ZrSn5N8 [R-3m]
functional: PBE0
computed Eg^dir: 2.450 eV

In₂F₃ [C2/m, #12]
functional: GW (G0W0 from r2SCAN)
computed Eg^dir: 3.636 eV
median optical transition energy: 6.273 eV

InGaO₃ II, +1.5% shear deformation between [11̄00] and [0001]
functional: PBEsol+D3(BJ)
computed Eg^dir: 1.780 eV
measured: unstrained InGaO3 (β-Ga2O3 type, C2/m): band gap 3.3 eV (approximate)

KBa₂BiO₅ [Immm, #71], biaxial ε∥ = -1%, (010) plane
functional: DD-RSH-CAM
computed Eg^dir: 4.640 eV

CdHg₄S₂Se₃ [Imm2, #44]
functional: HSE06
computed Eg^dir: 0.280 eV

C₂₀Br₁₄N₄ [P1̄, #2], under 3 GPa
functional: rVV10
computed Eg^dir: 1.083 eV

CdSiP₂ [I4̄2d, #122], uniaxial [110] strain of -1.6%
functional: r2SCAN0+SOC
computed Eg^dir: 2.870 eV
measured: unstrained CdSiP2 (I-42d): smallest direct gap 2.65 eV (298 K)

tetragonal BiOBr
functional: MN15
computed Eg^dir: 4.871 eV
median optical transition energy: 8.187 eV
measured: smallest direct gap 3.0 eV (293 K, optical absorption)

Ga₃Al₂As₄Sb [Cm, #8], using the Ga₃Al₂P₄Sb cell parameters
functional: HSE06
computed Eg^dir: 1.844 eV

Ag₂CdGeTe₄ [I4̄2m, #121], uniaxial [100] strain of -3%
functional: HSE06
computed Eg^dir: 0.468 eV

Pb₃CdS₄ [Pmn2₁, #31]
functional: r2SCAN
computed Eg^dir: 0.710 eV

NaTaO₂ [P6₃/mmc, #194]
functional: r2SCAN
computed Eg^dir: 1.923 eV

SnC2N2Te2 [P-1]
functional: HSE06
computed Eg^dir: 2.421 eV

rhombohedral Al₄C₃
functional: LDA
computed Eg^dir: 2.002 eV

C₁₆H₄F₆P₂O₂ [P1̄, #2]
functional: LDA
computed Eg^dir: 1.526 eV

Cs₃NaPd₂H₄ [Amm2, #38]
functional: r2SCAN
computed Eg^dir: 0.812 eV

SrPb₂SnTe₄ [P4/mmm, #123], +0.75% shear deformation between [110] and [001]
functional: vdW-DF-cx
computed Eg^dir: 0.913 eV

Si₃Ge₅ [R3m, #160]
functional: v2-sregTM
computed Eg^dir: 0.744 eV

Li₄Sc₂Al₂Se₃S₅ [P1, #1]
functional: ωB97X
computed Eg^dir: 8.406 eV

MgHg₃S₄ [R3m, #160], biaxial ε∥ = +0.8%, (0001) plane
functional: r2SCAN
computed Eg^dir: 0.332 eV

Ba₂SrHf₃O₉ [Cmmm, #65]
functional: PBE0
computed Eg^dir: 6.190 eV

In₃Ga₄P₄As₃ [R3m, #160]
functional: HSE06
remark: doubtful: the cell may not be fully relaxed
computed Eg^dir: 0.970 eV

CH3N3O2S [P-1], +3% uniaxial strain along [001]
functional: DD-r2SCANH
computed Eg^dir: 8.385 eV

C₇H₃ClN₂O₂ [P1̄, #2], [010] axis strained by +1.6%, remaining dimensions unchanged
functional: HSE06+D3
computed Eg^dir: 3.948 eV

Mn₂SiSe₄ [I4̄2m, #121]
functional: HSE06
computed Eg^dir: 3.225 eV
largest local spin magnetic moment μ_spin: 4.369 Bohr magnetons

C₁₂Cl₈N₄S₂ [C2/m, #12], under 3 GPa
functional: N12
computed Eg^dir: 0.169 eV

Cu₂ZnCdGa₂S₆ [P1, #1], biaxial ε∥ = -2.4%, (001) plane
functional: HSE06
computed Eg^dir: 1.675 eV
hole effective mass (harmonic mean over directions): 0.522 m0
total energy per atom referenced to zero strain: 10.99 meV per atom
mean in-plane normal stress in the tension-positive convention: -3.727 GPa

Sr₂ZnPBi [P2₁/m, #11]
functional: TM
computed Eg^dir: 0.343 eV

Tl₂MgBr₂Cl₂ [I4/mmm, #139]
functional: LDA
computed Eg^dir: 3.306 eV

In₂Ga₃AlAs₆ [C222, #21], biaxial ε∥ = +3%, (001) plane
functional: GW (G0W0 from HSE06)
computed Eg^dir: 0.892 eV

AgZn₂AlTe₄ [I4̄2m, #121]
functional: HSE06
computed Eg^dir: 1.979 eV

LiHgPS₄ [I4̄, #82]
functional: BEEF-vdW
computed Eg^dir: 2.339 eV